At the r2SCAN+rVV10 level, orthorhombic Ba8Ge8H3 (001) (Cmm2) shows an E_surf of 0.35 J/m².